Calculated properties

crystal & space group & method & unscreened intraband plasma energy [eV] & minimum unscreened plasma energy over polarizations [eV] & energy of the lowest plasmon mode [eV] & LSPR quality factor −ε′/ε″ (λ = 633 nm) & solar absorptance at zero transmittance [%] & T$_{vis}$ of a 10 nm film [%] \\
\hline
Nb$_{13}$Au$_3$ & Pmmm & r2SCAN & 2.44 & 2.23 & 20.31 & 0.28 & 32 & 14 \\